formula & space group & theory & remark & result \\
\hline
monoclinic MnO$_8$P$_2$Pb & #12 & r²SCAN+U & - & elastic modulus c$_{44}$ 54.7 GPa; elastic modulus c$_{55}$ 44.4 GPa; elastic modulus c$_{66}$ 60.2 GPa; elastic modulus c$_{15}$ -21.7 GPa; elastic modulus c$_{25}$ -21.4 GPa; elastic modulus c$_{35}$ -15.4 GPa \\
monoclinic Cu$_2$GeTe$_3$ & #9 & r²SCAN+rVV10 & - & elastic modulus c$_{44}$ 20.5 GPa; elastic modulus c$_{55}$ 22.1 GPa; elastic modulus c$_{66}$ 30.3 GPa; elastic modulus c$_{15}$ 8.9 GPa; elastic modulus c$_{25}$ -8.6 GPa; elastic modulus c$_{35}$ 0.8 GPa \\
monoclinic ClInS$_4$Sb$_2$ & #12 & r²SCAN+rVV10 & - & elastic modulus c$_{46}$ 14.7 GPa \\
orthorhombic vanadium selenide (VSe$_2$) & #42 & r²SCAN+rVV10 & elastically unstable & elastic modulus c$_{44}$ -6.5 GPa; elastic modulus c$_{55}$ 48.8 GPa; elastic modulus c$_{66}$ 19.3 GPa \\